Calculated properties

| Crystal | Space group | Theory | Result |
|---|---|---|---|
| AsOCl | P2_1/c, No. 14 | r2SCAN+rVV10 | mean Bader charge (As) 1.72 e; mean Bader charge (O) -1.20 e; mean Bader charge (Cl) -0.52 e |
| IrBr3Cl | Cc, No. 9 | r2SCAN+rVV10 | mean Bader charge (Ir) 0.87 e; mean Bader charge (Br) -0.17 e; mean Bader charge (Cl) -0.36 e |